Simulation summary

1. CdGa4Bi4S in R3m: PET-OMAD-S (machine-learned potential) single-crystal elastic constant C44 14.30 GPa, ν_VRH 0.326, longitudinal sound velocity vl (polycrystalline) 3.054 km/s, transverse elastic wave velocity in the polycrystal 1.550 km/s, Debye characteristic temperature from elastic data 166.0 K
2. CdCs2GeTe4 in I-42m, No. 121: PET-MAD-S 1.6 (machine-learned potential) single-crystal elastic constant C44 6.81 GPa, ν_VRH 0.284, longitudinal sound velocity vl (polycrystalline) 2.377 km/s, transverse elastic wave velocity in the polycrystal 1.306 km/s, Debye characteristic temperature from elastic data 127.7 K
3. Ba3WO6 in R-3: DFT (PBEsol) single-crystal elastic constant C44 17.84 GPa, ω_max(Γ) of the simulation cell 754.1 cm-1, ν_VRH 0.381, longitudinal sound velocity vl (polycrystalline) 4.342 km/s, transverse elastic wave velocity in the polycrystal 1.903 km/s, Debye characteristic temperature from elastic data 243.7 K
4. Al2BaPt2 in I4/mmm, No. 139: SevenNet-l3i5 (machine-learned potential) single-crystal elastic constant C44 30.37 GPa, ν_VRH 0.330, longitudinal sound velocity vl (polycrystalline) 3.147 km/s, transverse elastic wave velocity in the polycrystal 1.585 km/s, Debye characteristic temperature from elastic data 188.8 K
5. Au5CuSn6 in P-31m, No. 162: MACE-MPA-0 (machine-learned potential) single-crystal elastic constant C44 18.02 GPa, ν_VRH 0.397, longitudinal sound velocity vl (polycrystalline) 3.009 km/s, transverse elastic wave velocity in the polycrystal 1.245 km/s, Debye characteristic temperature from elastic data 147.1 K
6. Al3Fe2Mn in P4/mmm, No. 123: PET-OMat-S (machine-learned potential) single-crystal elastic constant C44 130.2 GPa, ν_VRH 0.277, longitudinal sound velocity vl (polycrystalline) 6.849 km/s, transverse elastic wave velocity in the polycrystal 3.804 km/s, Debye characteristic temperature from elastic data 548.2 K
7. PdNi7 in P4/mmm: EAM (force field) single-crystal elastic constant C44 102.2 GPa, ν_VRH 0.311
8. H3SBr in R3m: HSE06+D3 single-crystal elastic constant C44 10.78 GPa, ν_VRH 0.258
9. Ba2CuSi2O7 in P-421m: DFT (PBEsol) single-crystal elastic constant C44 36.99 GPa, maximum local spin moment 0.615 μ_B, ν_VRH 0.305, longitudinal sound velocity vl (polycrystalline) 5.583 km/s, transverse elastic wave velocity in the polycrystal 2.954 km/s, Debye characteristic temperature from elastic data 398.1 K
10. Au4Cu4In in I4/m, No. 87: PET-OMat-S (machine-learned potential) (remark: doubtful: it relaxed to a cell whose proportions differ from the given one's by over 8%) single-crystal elastic constant C44 28.14 GPa, ν_VRH 0.426, longitudinal sound velocity vl (polycrystalline) 3.210 km/s, transverse elastic wave velocity in the polycrystal 1.152 km/s, Debye characteristic temperature from elastic data 154.9 K
11. BaGa2Ir in R-3m, No. 166: PET-OMat-S (machine-learned potential) single-crystal elastic constant C44 19.67 GPa, ν_VRH 0.331, longitudinal sound velocity vl (polycrystalline) 3.408 km/s, transverse elastic wave velocity in the polycrystal 1.711 km/s, Debye characteristic temperature from elastic data 197.6 K
12. BCo6Pb2 in Fm-3m, No. 225: DFT (PBEsol) single-crystal elastic constant C44 92.41 GPa, maximum local spin moment 0.544 μ_B, ν_VRH 0.318, longitudinal sound velocity vl (polycrystalline) 5.028 km/s, transverse elastic wave velocity in the polycrystal 2.598 km/s, Debye characteristic temperature from elastic data 377.3 K